w-Al0.67Sc0.33N with 2.08% As on the anion sublattice, no applied stress, one SQS realization with cell contents Al32Sc16N47As, uniformly poled (one domain); GGA-PBEsol (remark: not checked against measurements); e33 piezoelectric coefficient 2.55 C m⁻²; e31 piezoelectric coefficient -0.72 C m⁻²; e15 piezoelectric coefficient -0.25 C m⁻²; piezoelectric stress constant e31,f of a clamped thin film -2.36 C m⁻²
wurtzite Al0.83Sc0.17N with Y on 4.17% of the cation sites, stress-free, one quasi-random Al38Sc8Y2N48 cell, single domain; GGA-PBEsol (remark: not checked against measurements); e33 piezoelectric coefficient 2.06 C m⁻²; e31 piezoelectric coefficient -0.72 C m⁻²; e15 piezoelectric coefficient -0.33 C m⁻²; piezoelectric stress constant e31,f of a clamped thin film -1.74 C m⁻²
ZrO2:Ge (Pca2₁, Ge on 6.25% of cation sites), (001) film, -3% biaxial strain, Zr30Ge2O64 SQS cell, single domain, axis 1 = long axis, axis 3 ∥ P (fluorite reference); r2SCAN+rVV10 (remark: not checked against measurements); e33 piezoelectric coefficient -0.92 C m⁻²; e31 piezoelectric coefficient -1.17 C m⁻²; e32 piezoelectric coefficient -2.57 C m⁻²; e15 piezoelectric coefficient -0.07 C m⁻²; e24 piezoelectric coefficient 0.95 C m⁻²
Pca2₁ ZrO2 with 3.12% Be on cation sites, compensated by vacancies on 1.56% of O sites, (111) film, +2% biaxial strain, Zr31BeO63 SQS cell, single domain, axis 1 = long axis, axis 3 ∥ P (fluorite reference); r²SCAN (remark: not checked against measurements; the polar phase is strongly distorted); e33 piezoelectric coefficient -1.89 C m⁻²; e31 piezoelectric coefficient -2.70 C m⁻²; e32 piezoelectric coefficient -2.22 C m⁻²; e15 piezoelectric coefficient -0.17 C m⁻²; e24 piezoelectric coefficient 0.80 C m⁻²
polar orthorhombic (Pca21) HfO2 with La on 3.12% of the cation sites and F on 1.56% of the anion sites, fully relaxed, one Hf31LaO63F special quasirandom structure (SQS), single-domain, x_1 along the long axis and x_3 along P, with P referenced to fluorite; r2SCAN+rVV10 (remark: not checked against measurements); e33 piezoelectric coefficient -1.44 C m⁻²; e31 piezoelectric coefficient -1.57 C m⁻²; e32 piezoelectric coefficient -1.40 C m⁻²; e15 piezoelectric coefficient -0.22 C m⁻²; e24 piezoelectric coefficient 0.63 C m⁻²
wurtzite ZnO containing 33.3 at.% magnesium relative to total cations, (0001) layer biaxially strained by -2%, one quasi-random Zn32Mg16O48 structure, one polar domain; r2SCAN+rVV10 (remark: not checked against measurements); e33 piezoelectric coefficient 1.15 C m⁻²; e31 piezoelectric coefficient -0.74 C m⁻²; e15 piezoelectric coefficient -0.58 C m⁻²; piezoelectric stress constant e31,f of a clamped thin film -1.29 C m⁻²
polar orthorhombic (Pca21) ZrO2 with Al on 12.5% of the cation sites, Ge on 6.25% of the cation sites and compensating vacancies on 3.12% of the O sites, stress-free, one quasi-random Zr26Al4Ge2O62 cell, single domain, axis 1 the long one and 3 along the polarization as counted from fluorite; r²SCAN (remark: not checked against measurements; the polar phase is strongly distorted); e33 piezoelectric coefficient -1.78 C m⁻²; e31 piezoelectric coefficient -2.02 C m⁻²; e32 piezoelectric coefficient -1.44 C m⁻²; e15 piezoelectric coefficient 0.08 C m⁻²; e24 piezoelectric coefficient 0.55 C m⁻²
wurtzite GaN with Be on 2.08% of the cation sites and O on 2.08% of the anion sites, stress-free, one quasi-random Ga47BeN47O cell, single domain; LDA (remark: not checked against measurements); e33 piezoelectric coefficient 0.84 C m⁻²; e31 piezoelectric coefficient -0.40 C m⁻²; e15 piezoelectric coefficient -0.27 C m⁻²; piezoelectric stress constant e31,f of a clamped thin film -0.60 C m⁻²